scalar-relativistic Hartree-Fock predicts that an isolated Ne⁰–Tl⁰ atom pair (lowest electronic state found, relative to the separate atoms) (remark: not checked against measurements) has an interaction energy (0.25 Å apart) of 7800.1 eV, an interaction energy (0.3 Å apart) of 5014.1 eV, an interaction energy (0.35 Å apart) of 3385.9 eV, an interaction energy (0.4 Å apart) of 2377.5 eV, an interaction energy (0.45 Å apart) of 1711.9 eV and an interaction energy (0.5 Å apart) of 1252.7 eV.

scalar-relativistic Hartree-Fock predicts that an isolated Cr⁰–Sn⁰ atom pair (lowest electronic state found, relative to the separate atoms) (remark: not checked against measurements) has an interaction energy (2.2 Å apart) of 1.070 eV and an interaction energy (2.4 Å apart) of 0.033 eV.

scalar-relativistic LDA gives an isolated Ba⁰–Hf⁰ atom pair (lowest electronic state found, relative to the separate atoms) (remark: not checked against measurements; lacks spin-orbit coupling, which matters here) an interaction energy (1.1 Å apart) of 195.7 eV, an interaction energy (1.2 Å apart) of 129.4 eV, an interaction energy (1.3 Å apart) of 86.59 eV, an interaction energy (1.4 Å apart) of 57.52 eV, an interaction energy (1.5 Å apart) of 38.13 eV and an interaction energy (1.6 Å apart) of 25.16 eV.

scalar-relativistic LDA gives an isolated Zr⁰–Cd⁰ atom pair (lowest electronic state found, relative to the separate atoms) (remark: not checked against measurements) an interaction energy (0.7 Å apart) of 947.2 eV, an interaction energy (0.8 Å apart) of 561.4 eV, an interaction energy (0.9 Å apart) of 338.8 eV, an interaction energy (1 Å apart) of 211.5 eV, an interaction energy (1.1 Å apart) of 136.0 eV and an interaction energy (1.2 Å apart) of 89.35 eV.

scalar-relativistic MP2 predicts that an isolated pair of neutral W and Pb atoms (lowest electronic state found, relative to the separate atoms) (remark: not checked against measurements; lacks spin-orbit coupling, which matters here; less sure, as one determinant describes the pair poorly) has an interaction energy (2 Å apart) of 3.073 eV.

scalar-relativistic PBE0 gives the Ca–Ca pair (neutral atoms, isolated) (lowest electronic state found, relative to the separate atoms) (remark: not checked against measurements) an interaction energy (1.1 Å apart) of 65.17 eV, an interaction energy (1.2 Å apart) of 45.85 eV, an interaction energy (1.3 Å apart) of 32.69 eV, an interaction energy (1.4 Å apart) of 23.48 eV, an interaction energy (1.5 Å apart) of 16.99 eV and an interaction energy (1.6 Å apart) of 12.42 eV.

scalar-relativistic LDA predicts that an isolated Ge⁰–Lu⁰ atom pair (lowest electronic state found, relative to the separate atoms) (remark: not checked against measurements) has an interaction energy (0.35 Å apart) of 7940.7 eV, an interaction energy (0.4 Å apart) of 5350.2 eV, an interaction energy (0.45 Å apart) of 3739.6 eV, an interaction energy (0.5 Å apart) of 2684.7 eV, an interaction energy (0.6 Å apart) of 1436.4 eV and an interaction energy (0.7 Å apart) of 784.7 eV.

scalar-relativistic ωB97M-V predicts that an isolated In⁰–Tl⁰ atom pair (lowest electronic state found, relative to the separate atoms) (remark: not checked against measurements) has an interaction energy (0.4 Å apart) of 8655.8 eV, an interaction energy (0.45 Å apart) of 6052.5 eV, an interaction energy (0.5 Å apart) of 4382.7 eV, an interaction energy (0.6 Å apart) of 2467.0 eV, an interaction energy (0.7 Å apart) of 1430.8 eV and an interaction energy (0.8 Å apart) of 853.1 eV.